Computed values

* Mo(110) (clean surface), bis(ethylbenzene)molybdenum adsorbed on a full inhibitor layer of butanethiol (bound by BuSH → C4H9S* + ½ H2; 5.9 per nm²), less one molecule per cell,, surface cell area 1.54 nm², p = 10 Pa: transition-state theory on optB88-vdW//r²SCAN+rVV10 (remark: not checked against measurements; a structure isn't fully relaxed; with estimated vibrations) log10 of the equilibrium fractional coverage of the molecular (non-dissociated) precursor state at 250 °C, ignoring its reactions -7.1
* a-InGaZnO4 (low density, 5.24 g/cc), Ga atom (neighbours O at 1.75, 1.77 and 1.79 Å; nearest metal Zn at 3.19 Å; 2.48 Å from the defect) at an O vacancy (charge +2; the missing O was bonded to 2 In and 1 Ga; nearest metals In at 2.4 Å, Ga at 2.5 Å, In at 2.6 Å, Ga at 3.2 Å and In at 3.4 Å): HSE06 ΔSCF on r²SCAN geometries (remark: not checked against measurements; a learned potential made the glass; without the cell's charged background, about 0.2 eV higher per unit of positive charge) Ga 2p core-level binding energy shift relative to the Ga average in the defect-free film 1.79 eV
* Ru(0001) (clean surface), reaction C2H5S* + H2O → EtSH + OH* at a full inhibitor layer of ethanethiol (bound by EtSH → C2H5S* + ½ H2; 6.3 per nm²), surface cell area 1.57 nm², p = 10 Pa: transition-state theory on r²SCAN+rVV10 (remark: this method missed its lab check on layers' densities and losses; no saddle was found; the loss may only thin the layer) log10 of the net rate per site in s⁻¹ at 150 °C, for this reaction in the absence of competing ones -7.7, log10 of the net rate per site in s⁻¹ at 250 °C, for this reaction in the absence of competing ones -6.0, log10 of the net rate per site in s⁻¹ at 350 °C, for this reaction in the absence of competing ones -4.8, log10 of the net rate per site in s⁻¹ at 450 °C, for this reaction in the absence of competing ones -3.9
* Al self-diffusion along the Σ11 (113)[1-10] symmetric tilt grain boundary in fcc Al: r2SCAN meta-GGA (remark: this method missed its lab check; may depend on the cell's width) aluminum self-interstitial migration barrier, [1-10] direction 0.11 eV
* amorphous Ga-Zn-O with Ga:Zn = 5:1, O atom (bonded to 3 Ga; 2.86 Å from the defect) (the lower in coupling of 2 such) at interstitial H (charge +1; as a hydroxyl; nearest metals Ga at 2.4 Å, Ga at 2.6 Å, Ga at 2.6 Å, Ga at 2.8 Å and Ga at 3.4 Å): LAK on r²SCAN geometries (remark: such values missed their lab check; a learned potential made the glass; includes a lasting rearrangement of the glass) C_Q(¹⁷O) 4.15 MHz
* Be-substituted m-phase Hf0.5Zr0.5O2 (P21/c) with a Be cation fraction of 3.12% and a compensating O-vacancy fraction of 1.56%, polar-phase (111) in-plane lattice, ε∥ = +2%, this phase in its lowest-energy epitaxial orientation, single quasirandom Zr16Hf15BeO63 supercell: r²SCAN+rVV10 average volume per cation 33.56 Å^3, half the trace of the in-plane stress tensor (tensile positive) -1.2 GPa
* Ti6Ge5 (Ibam), r2SCAN structure, axes c < a < b: GGA-PBEsol a-axis ρ₀λ figure of merit in the constant-mean-free-path approximation 24.8 ×10⁻¹⁶ Ω m², product of bulk resistivity and electron mean free path for current along b, with constant mean free path 43.0 ×10⁻¹⁶ Ω m², ρ₀λ product along c (constant mean free path approximation) 13.3 ×10⁻¹⁶ Ω m², resistivity × mean free path (constant MFP, based on direction-averaged conductivity) 21.7 ×10⁻¹⁶ Ω m²
* the gas-phase dissociative ionization e⁻ + SeH(tBu) → SeH⁺ + tBu + 2 e⁻: B2GP-PLYP-D3(BJ)//ωB97X-D3(BJ) (remark: not checked against measurements) thermochemical threshold Eth(0 K) 12.21 eV
* gas-phase dissociative electron attachment e⁻ + WCp2 → WCp⁻ + Cp: PBE0-D3(BJ)//ωB97X-D3(BJ) (remark: not checked against measurements; a ground state's spin is unsure) thermochemical threshold Eth(0 K) 5.15 eV
* 3-atom platinum cluster supported on bare β-Mo2N(001), no chemical reaction with the support: r²SCAN+rVV10 (remark: this method missed its lab check; rests on an intact structure that is metastable against reacting with the surface; the slab's magnetism may be an artefact; the flat form isn't level) energy of the heaped or upright form less the flat-lying form 1.92 eV
* silanol-terminated SiO2(101) in the α-cristobalite structure, αOH = 4.9 OH/nm² (single silanols only), reaction O-HfCl3* + Me2NNH2 → O-HfCl2(NHNMe2)* + HCl (co-reactant's ligand exchange; following O-H* + HfCl4 → O-HfCl3* + HCl; the grafted Hf is bonded to one O and one OH of the surface), surface supercell of 1.63 nm²: transition-state theory on ωB97M-V//r²SCAN+rVV10 (remark: r2SCAN+rVV10 missed its lab check on barriers; a barrierless path may exist; a lower path may exist; the products lie above the transition state; the saddle may be that of another motion) log10 of the rate constant in s⁻¹ from the adsorbed state at 400 °C 7.1
* Ti in fcc Cu (at the Σ7 (321)[-111] STGB), replacing Cu, 1.05 solute atoms per nm²: r²SCAN + Landauer transport (remark: this method missed its lab check on pure metals' clean boundaries; may not be converged) additional specific resistance due to the solute 0.127 fΩ m², areal resistance 0.284 fΩ m², 1 − T̄ (T̄ = mean electron transmission probability) 24.5 %, conductance per area from the Landauer formula 0.8639 ×10¹⁵ S/m²
* gas-phase reaction LaCp3(CO) → LaCp3 + CO: a collision-limit estimate on PBE0-D3(BJ) (remark: not checked against measurements) log10(k∞,max/s⁻¹) at 200 °C 12.5
* hexagonal TaSi2 (P6222, no. 180), Mn_Si defect: optB86b-vdW on r²SCAN geometries (remark: not checked against measurements) E_sol(Mn), μ_Mn = E_bulk(Mn), μ_Si = E_bulk(Si) 1.13 eV
* amorphous In-Ga-Zn-O (In:Ga:Zn = 4:1:1), O atom (neighbours Ga at 1.96 Å (which has 4 O), In at 2.11 Å (5 O), In at 2.16 Å (5 O), In at 2.65 Å (6 O); 1.96 Å from the defect) at an O vacancy (charge +2; the missing O was bonded to 3 In and 1 Ga; nearest metals In at 2.2 Å, In at 2.3 Å, In at 2.4 Å, Ga at 2.4 Å and In at 3.1 Å): HSE06 on r²SCAN geometries (remark: such values missed their lab check; a learned potential made the glass) C_Q(¹⁷O) 3.54 MHz, asymmetry parameter η of the electric field gradient tensor 0.52
* gas-phase reaction TeBr2 → TeBr + Br: ωB97M(2)//PBE0-D3(BJ) (remark: spin-orbit coupling is treated only roughly) bond dissociation enthalpy at 298 K 199.8 kJ/mol
* amorphous HfO2 with 6.7 OH per 100 Å² of surface, tetrakis(dimethylamido)hafnium adsorbed on a full inhibitor layer of acetic acid (bound by AcOH + OH* → C2H3O2* + H2O; 6.7 per nm²), supercell area of 1.19 nm²: rev-vdW-DF2//r²SCAN+rVV10 (remark: not checked against measurements; one patch of a glass that a learned potential made) adsorption energy of the intact molecule, negative when bound -0.87 eV
* Si-I, F_i–Au_Si complex, total magnetic moment 2 μB for q = 0 and 1 μB for q = -1: HISS (remark: it has rearranged away from the named sites; the spin is unsure; one vibration describes it poorly; from an extrapolated curve; such barriers missed their lab check, and real ones can be far lower) classical barrier for electron capture at charge state 0 (configuration-coordinate diagram) 0.10 eV
* dissociation of adsorbed C2H4 into adsorbed CH2CH and H on Si/Ti-terminated C54 TiSi2(131) (a < b < c setting): harmonic transition-state theory on r²SCAN+rVV10//rev-vdW-DF2 (remark: the same calculation in rev-vdW-DF2 missed its lab check on barriers; the barrier may be too low, as DFT didn't follow the whole path) base-10 logarithm of the forward reaction rate constant in s⁻¹ at 200 °C 4.6, base-10 logarithm of the forward reaction rate constant in s⁻¹ at 300 °C 6.2, base-10 logarithm of the forward reaction rate constant in s⁻¹ at 400 °C 7.3, common logarithm of the rate constant of the back reaction in s⁻¹ per site, at 300 °C and unit coverages 4.8, log10 of the reactive sticking coefficient at 300 °C 0.0
* germanium (100)-(2×1) surface, dimer dangling bonds each saturated by one H, reaction Ge-H* + ZnEt2 → Ge-ZnEt* + C2H6 (ligand exchange on a hydrogen-ended surface), surface supercell of 1.28 nm²: HSE06-D3(BJ)//r²SCAN+rVV10 (remark: not checked against measurements) activation barrier relative to the adsorbed state 1.19 eV, ETS − E(separated reactants) 0.50 eV, reverse barrier from the adsorbed products 2.18 eV, overall reaction barrier, maximum energy rise from any state to a subsequent state, including product desorption 1.19 eV
* the gas-phase dissociation HfCpCl2⁻ → HfCl2 + Cp⁻: ωB97M-V//ωB97X-D3(BJ) (remark: not checked against measurements; a ground state's spin is unsure) D(0 K) 3.48 eV
* B-substituted wurtzite Ga0.75Sc0.25N (2.08% cation-site substitution), fully relaxed Ga35Sc12BN48 supercell, one special quasi-random structure: GGA-PBEsol (remark: the same calculation in r2SCAN+rVV10 missed its lab check) high-frequency dielectric constant perpendicular to the c axis 6.18, extraordinary component of the high-frequency dielectric tensor, E ∥ c 6.39
* Al(CH3CH(CH2)CH3)F* on Al/Ir-terminated IrAl(110): rev-vdW-DF2 (remark: this method missed its lab check) E_f (vs. Al(s), CH4(g), HF(g), H2(g)) -0.97 eV
* hexagonal Hf6PtAl2 (P-62m, no. 189), r2SCAN lattice parameters and atomic positions: r²SCAN + Boltzmann transport with a constant mean free path (remark: not checked against measurements) three-axis average of the transverse orbital MR at a field-mean free path product of 100 T nm 1.1 %, three-axis average of the transverse orbital MR at a field-mean free path product of 1000 T nm 34 %, longitudinal Lorentz-force magnetoresistance Δρ/ρ0 (three-axis mean, B × mean free path = 100 T nm) 0.70 %, longitudinal Lorentz-force magnetoresistance Δρ/ρ0 (three-axis mean, B × mean free path = 1000 T nm) 18 %
* α-Si3N4, Sb_Si defect, Wyckoff position 6c, coordinated by 4 N at an average distance of 1.74 Å: r²SCAN with HSE06 band edges (remark: a further charge may be stable; this method missed its lab check) highest stable charge state 1 e
* missing O atom with H added, near the boundary of amorphous SiO2 on amorphous InGaZnO4, a-InGaZnO4 side of interface 2, d = 0.7 Å: TASK (remark: one site in one model; shallow levels aren't counted; the passivant doesn't stay bonded at the defect; includes a wider rearrangement of the stack; its depth differs with its charge) q(EF = E_VBM), a-InGaZnO4 3 e, charge state of lowest formation energy at the conduction band minimum of amorphous InGaZnO4 1 e
* amorphous In-Ga-Zn-O (In:Ga:Zn = 2:2:1), hydroxyl's O at interstitial H (charge -1; with two electrons trapped on metals): HSE06 on r²SCAN geometries (remark: such values missed their lab check; a learned potential made the glass; some sites may ionize in a larger cell; some sites aren't minima in HSE06; some sites include a lasting rearrangement of the glass; most sites are probably less stable than at charge +1) ¹⁷O NMR quadrupolar coupling magnitude abs(C_Q), averaged over 32 sites 5.40 MHz, smallest absolute ¹⁷O quadrupole coupling constant C_Q among 32 sites 1.85 MHz, largest absolute ¹⁷O quadrupole coupling constant C_Q among 32 sites 7.29 MHz, 1σ dispersion in the magnitude of C_Q (e²qQ/h) for ¹⁷O over 32 sites 1.11 MHz, size of the quadrupole coupling C_Q of ¹⁷O (mean over the 4 sites where it's bonded to 2 In) 5.86 MHz, average magnitude of C_Q = e²qQ/h for ¹⁷O over the 4 sites with a bonding environment of 2 In and 1 Ga 5.61 MHz
* fluorinated rutile SnO2(110), with 4.7 terminal F and 4.7 bridging F per nm², after adsorbing 6.2 HF per nm², 1.29 nm² cell: r²SCAN+rVV10 (remark: a rebuilt layer, which a real surface needn't reach; sensitive to the slab's thickness) Ev of the slab's upper half relative to E_vac -8.47 eV, conduction band minimum of the slab's upper half relative to vacuum -6.48 eV
* wurtzite GaN with Sr on 8.33% of the cation sites and Ti on 8.33% of the cation sites, stress-free, one quasi-random Ga40Sr4Ti4N48 cell, single domain: GGA-PBEsol (remark: not checked against measurements) e33 0.84 C/m², e31 -0.34 C/m², e15 -0.30 C/m², e31,f -0.63 C/m²
* amorphous TiO2 with 4.1 OH per nm², reaction O-H* + HfCp(OMe)3 → O-Hf(OMe)3* + CpH (HfCp(OMe)3 = (cyclopentadienyl)trimethoxohafnium), 1.46 nm² cell: HSE06-D3(BJ)//r²SCAN+rVV10 (remark: not checked against measurements; one patch of a glass that a learned potential made) ΔE, separated reactants → adsorbed products -1.73 eV, reaction energy from the separated reactants to the separated products -1.36 eV, energy required to desorb the gaseous product 0.38 eV
* the gas-phase ion-pair formation e⁻ + RhMe(CO)3 → RhMe(CO)2⁻ + CO⁺ + e⁻: ωB97M-V//ωB97X-D3(BJ) (remark: not checked against measurements) thermochemical threshold Eth(0 K) 14.39 eV
* gaseous CH3N(CH2)NH2: ωB97M-V//ωB97X-D3(BJ) (remark: not checked against measurements) AEA (anion consists of loosely bound fragments) 1.12 eV